DFT results

sederholmite (NiSe); rev-vdW-DF2; formation energy -0.3 eV per atom [measured: NiSe (phase not stated): formation enthalpy -14.1 kcal/mol (298 K)]
monoclinic HfVSe4 (No. 7); HSE06 hybrid DFT; calculated band gap 0.0 eV
hexagonal VMo2CrN4 (No. 187); PET-OMAD-S (machine-learned potential); volume 9 Å³ per atom
Mn2SeTe (P-6m2), +1.2% biaxial strain in the (0001) plane; DFT (PBE); volume 21 Å³ per atom